InGaPSb (space group R3m), (0001) in-plane biaxial strain of +1.5% / MACE-MPA-0 (machine-learned potential) (remark: without LO-TO splitting) / highest optical phonon frequency at Γ: 314 cm^-1
TaRuCu2 (space group P4/mmm) / PET-OMat-S (machine-learned potential) (remark: without LO-TO splitting) / highest optical phonon frequency at Γ: 228 cm^-1
TiCu (space group P3m1) / EAM (force field) (remark: without LO-TO splitting) / highest optical phonon frequency at Γ: 282 cm^-1
PbZnSSe (space group P3m1), uniaxial ε_[0001] = +3%, ε⊥ = 0 / LDA (remark: without LO-TO splitting) / highest optical phonon frequency at Γ: 306 cm^-1
KSr2AsI2 (space group P-6m2) / PET-OMAD-S (machine-learned potential) (remark: without LO-TO splitting) / highest optical phonon frequency at Γ: 191 cm^-1
In2SeS (space group R3m) / LDA (remark: without LO-TO splitting) / highest optical phonon frequency at Γ: 271 cm^-1
Al3InN4 (space group P-43m), constrained to the InGa3N4 lattice / GGA-PBE (remark: without LO-TO splitting) / highest optical phonon frequency at Γ: 610 cm^-1
Ti2MoPt (space group Fm-3m) / GGA-PBEsol (remark: without LO-TO splitting) / highest optical phonon frequency at Γ: 268 cm^-1
KCuTiN2 (space group P-4m2), +1% biaxial strain in the (001) plane, other dimensions held / LDA (remark: without LO-TO splitting) / highest optical phonon frequency at Γ: 547 cm^-1
Ga3Al3N5As (space group Cm) / PET-OMat-S (machine-learned potential) (remark: without LO-TO splitting) / highest optical phonon frequency at Γ: 674 cm^-1
TiAl3-type TaGa3 / GGA-PBEsol (remark: without LO-TO splitting) / highest optical phonon frequency at Γ: 233 cm^-1
Co3Mn (space group Pm-3m) / PET-OMat-S (machine-learned potential) (remark: without LO-TO splitting) / highest optical phonon frequency at Γ: 266 cm^-1
WMoTe4 (space group P-6m2) / r2SCAN+rVV10 (remark: without LO-TO splitting) / highest optical phonon frequency at Γ: 291 cm^-1
CTi3O8 (space group P3m1) / SevenNet-l3i5 (machine-learned potential) (remark: without LO-TO splitting) / highest optical phonon frequency at Γ: 1180 cm^-1
YGaN2 (space group P-4m2), on the lattice of InGaN2 / LDA (remark: without LO-TO splitting) / highest optical phonon frequency at Γ: 683 cm^-1
Cd2SeS (space group P-4m2), (001) in-plane biaxial strain of +0.75% / GGA-PBE (remark: without LO-TO splitting) / highest optical phonon frequency at Γ: 234 cm^-1